r²SCAN+U and HSE06 run on Mn5MgO7F in R3m, #160 finished: electronic permittivity = 4.31, ionic permittivity = 6.36, refractive index = 2.08, birefringence = 0.109, reflectance below the gap = 0.122, electronic polarisability = 20.0 Å³ per formula unit
r²SCAN+U and HSE06 run on VGaO3 in Cmcm, #63 finished: electronic permittivity = 4.48, ionic permittivity = 7.61, refractive index = 2.12, birefringence = 0.073, reflectance below the gap = 0.128, electronic polarisability = 6.47 Å³ per formula unit
r²SCAN run on wurtzite beryllium sulphide finished: electronic permittivity = 4.94, ionic permittivity = 2.08, refractive index = 2.22, birefringence = 0.023, reflectance below the gap = 0.144, electronic polarisability = 3.92 Å³ per formula unit
r²SCAN+U and HSE06 run on MgMnC2O6 in R-3, #148 finished: electronic permittivity = 2.83, ionic permittivity = 4.75, refractive index = 1.68, birefringence = 0.193, reflectance below the gap = 0.065, electronic polarisability = 8.86 Å³ per formula unit
HSE06 run on InCdPS in R3m, #160 finished: electronic permittivity = 6.95, refractive index = 2.64, birefringence = 0.072, reflectance below the gap = 0.202, electronic polarisability = 16.1 Å³ per formula unit
HSE06 run on silver orthophosphate in Pmn2_1, #31 finished: electronic permittivity = 3.58, refractive index = 1.89, birefringence = 0.032, reflectance below the gap = 0.095, electronic polarisability = 12.4 Å³ per formula unit [expt.: Ag3PO4 (cubic, H2_1 type): refractive index = 1.975 (at 589 nm)]
HSE06 run on PdTeO3 in P2_1/m, #11 finished: electronic permittivity = 4.81, refractive index = 2.19, birefringence = 0.074, reflectance below the gap = 0.140, electronic polarisability = 10.1 Å³ per formula unit
r²SCAN run on HfPbS3 in Pnma, #62 finished: electronic permittivity = 7.60, ionic permittivity = 16.4, refractive index = 2.76, birefringence = 0.272, reflectance below the gap = 0.219, electronic polarisability = 19.9 Å³ per formula unit
HSE06 run on Hg2BeTe3 in Cmc21 finished: electronic permittivity = 9.30, refractive index = 3.05, birefringence = 0.052, reflectance below the gap = 0.256, electronic polarisability = 31.4 Å³ per formula unit
r²SCAN run on AgTaO2F2 in P21/m finished: electronic permittivity = 3.53, ionic permittivity = 9.86, refractive index = 1.88, birefringence = 0.231, reflectance below the gap = 0.093, electronic polarisability = 9.44 Å³ per formula unit
HSE06 run on InBiTe2 in R3m, #160 finished: electronic permittivity = 26.0, refractive index = 5.09, birefringence = 0.533, reflectance below the gap = 0.451, electronic polarisability = 29.1 Å³ per formula unit
HSE06 run on NaNpO5C in Pmn2_1, #31 finished: electronic permittivity = 2.66, refractive index = 1.63, birefringence = 0.066, reflectance below the gap = 0.058, electronic polarisability = 9.68 Å³ per formula unit
r²SCAN run on C4A3$ in I-4, #82 finished: electronic permittivity = 2.47, ionic permittivity = 4.81, refractive index = 1.57, birefringence = 0.001, reflectance below the gap = 0.050, electronic polarisability = 31.2 Å³ per formula unit [expt.: Ca4Al6O12(SO4) (cubic, distorted sodalite type, I4132): refractive index = 1.569 (at 589 nm)]
HSE06 run on Ba6Zn7F26 in C2/m finished: electronic permittivity = 2.37, refractive index = 1.54, birefringence = 0.010, reflectance below the gap = 0.045, electronic polarisability = 41.1 Å³ per formula unit
r²SCAN run on HfZrO4 in P4/nbm (remark: has imaginary modes) finished: electronic permittivity = 4.96, refractive index = 2.23, birefringence = 0.047, reflectance below the gap = 0.145, electronic polarisability = 9.01 Å³ per formula unit, highest polar longitudinal frequency = 722 cm-1
HSE06 run on GaInBa2O5 in Imma, #74 finished: electronic permittivity = 3.75, refractive index = 1.94, birefringence = 0.020, reflectance below the gap = 0.102, electronic polarisability = 16.2 Å³ per formula unit